Within SG4, Sb2S7 in P-1 (remark: doubtful) is found to have a hole conductivity effective mass (directional harmonic mean) of 2.357 m_0. Within vdW-DF-C09, Hf2Ni3Si4 in #164 is found to have a computed energy band gap of 0.00 eV. Within DFT (PBEsol), Ga3Al4As4Sb3 in R3m is found to have an atomic volume of 25.3 A^3/atom. Within r2SCAN meta-GGA, La4Ti3O12 in #148 (biaxial ε_∥ = -1%, (11-20) plane) is found to have a hole conductivity effective mass (directional harmonic mean) of 1.284 m_0, a strain-induced change in total energy of 2.604 meV atom⁻¹ and an avg. in-plane stress (+ = tension) of -3.131 GPa. La3Fe2Ge4 in #12 was studied in DFT (PBEsol), where its atomic volume equals 20.6 A^3/atom. Within r2SCAN meta-GGA, SrCaAgMg in #8 is found to have a DOS within ~0.4 eV of E_F of 0.717 states/eV per atom, a VRH shear modulus G of 8.12 GPa, an isotropic Young's modulus in the Voigt–Reuss–Hill (VRH) scheme of 21.98 GPa, a maximum phonon frequency at Γ (simulation cell) of 211.0 cm-1, an energy difference ΔE with respect to the Pm ordered configuration of -0.320 meV atom⁻¹ and a Hill-averaged Poisson ratio of 0.354. CaTaNbRu3 in #139 was studied in PBEsol+DMFT, where its largest screened d-shell local moment in the paramagnetic phase equals 0.081 μB, its largest instantaneous d-shell moment m_inst equals 1.698 μB and its quasiparticle mass enhancement equals 1.130. MoWCo4Ni2 in Cmmm (+2.4% biaxial strain in the (010) plane, other dimensions held) was studied in DFT (PBEsol), where its computed energy band gap equals 0.00 eV. BaCoSe2O8 in R-3 (spins up-up-down) was studied in r2SCAN meta-GGA, where its magnetic moment per atom equals 0.08 μ_B/atom. Within r2SCAN meta-GGA, PbCd4Se5 in #82 is found to have a computed energy band gap of 1.74 eV. Within r2SCAN meta-GGA, SrTa2P2O11 in #8 is found to have a formation energy per atom of -2.97 eV atom⁻¹. Cd2La3YO8 in #38 was studied in DD-r2SCANH, where its computed direct band gap equals 2.558 eV and its 50th-percentile optical transition energy equals 9.114 eV. Within r2SCAN meta-GGA, MoSn3S5Se3 in #8 is found to have a formation energy per atom of -0.43 eV atom⁻¹. Mn2CrSe4 in #111 was studied in rev-vdW-DF2 (remark: doubtful: the run may have ended in a false, metastable or unconverged electronic or spin state), where its mass density equals 4.733 g/cm³, its average nearest-neighbor distance equals 2.355 Å, its cell length a equals 5.532 Å, its lattice constant c equals 5.476 Å and its average nearest-neighbor distance at the 4-coordinate Mn site equals 2.434 Å. Within Hartree-Fock, CsLuS2 in #166 is found to have a computed direct band gap of 9.698 eV. Ni5PdIn9 in P31m was studied in r2SCAN meta-GGA, where its atomic volume equals 18.0 A^3/atom.